{"formula": "tetragonal PdCd3", "sg": "I4/mmm", "case": "(001)-oriented surface", "xc": "r2SCAN meta-GGA", "surface energy [J/m²]": 0.87}
{"formula": "rhombohedral LaAl3Ge3", "sg": "R-3", "case": "(0001)-oriented surface", "xc": "r2SCAN meta-GGA", "surface energy [J/m²]": 0.80}